Crystal	Symmetry	Theory	Result
UHICl	R3m	r2SCAN+rVV10	energy above hull 15 meV/atom; cohesive energy 4.14 eV/atom; density 6.72 g/cm³; formation energy with spin-orbit coupling -1.329 eV/atom
Mn2FeAlO6	P1	r2SCAN+U	electrons per atom (filled shells, O 2p) 5.1; band centre from the valence band top (filled shells, O 2p) -4.23 eV
NiH3IO6·6H2O	Pc	HSE06	calculated band gap 4.31 eV
Ta2IrS6	C2/m	r2SCAN+rVV10	volume 19.2 Å³ per atom
Ba3ScU2O9	Cm	r2SCAN+U	volume 16.2 Å³ per atom
TlBa2PuO6	C2/m	r2SCAN shifted to the HSE06 gap	refractive index at 589 nm (at 21° from a) 2.59; refractive index at 589 nm (along b) 2.65; refractive index at 589 nm (at 12° from c) 2.65
CrVO2Br2	Pmm2	r2SCAN+U+rVV10	site moments (Cr) 2.47 μB; site moments (V) 1.54 μB
FeV(PO4)2F2	P-1	r2SCAN+U	nearest neighbours (P–O) 1.51 Å; nearest neighbours (V–O) 1.81 Å; nearest neighbours (V–F) 1.86 Å; nearest neighbours (Fe–O) 1.96 Å